Task: estimate the r2SCAN meta-GGA result for an ordered alloy with yttrium at a site fraction x = 1/8 on the gallium sublattice of GaAs (F-43m, cubic) (neutral Ga7YAs8 cell of symmetry F-43m, in tension along [111], other stresses relaxed).
Answer: transverse strain perpendicular to the loading direction and to [1-10] at 13.8% tensile strain -2.6 % and transverse strain perpendicular to the loading direction and to [1-10] at 15% tensile strain -2.7 %

Q: What does r2SCAN+rVV10//rev-vdW-DF2 give for acac* + H2O* → Hacac* + OH* on Ir(211) (Hacac: acetylacetone (enol), acac: acetylacetonate) (remark: not checked against measurements)?
A: The energy change of the surface reaction, each species adsorbed on its own is -0.18 eV.

Task: estimate the r2SCAN ΔSCF result for a Ga atom (with a share of the trapped electrons; neighbours O at 1.96, 1.97, 1.98 and 2.17 Å; nearest metal Ga at 2.52 Å; 1.72 Å from the defect) at an O vacancy (charge 0; the missing O was bonded to 3 Ga; nearest metals Ga at 1.3 Å, Ga at 1.7 Å, Ga at 2.4 Å, Ga at 3.3 Å and Ga at 3.7 Å) in amorphous Ga2O3 (a-Ga2O3) (remark: not checked against measurements; a learned potential made the glass).
Answer: Ga 2p core-level shift (CLS) from the mean Ga binding energy in the pristine film -0.36 eV

Q: What does r2SCAN+rVV10 give for a ferroelectric Pca2_1 Hf0.5Zr0.5O2(001) film sandwiched between Mo(110) electrodes under short-circuit conditions (8 cation planes thick, ordered alloy, bcc Mo strained to fit the film, abrupt single-domain model, polarization counted from cubic fluorite, with 1/2 O removed for each outermost cation at its top interface, polarized toward the top interface) (remark: not checked against measurements)?
A: The top-interface CBO shift from the stoichiometric-interface value is -0.43 eV.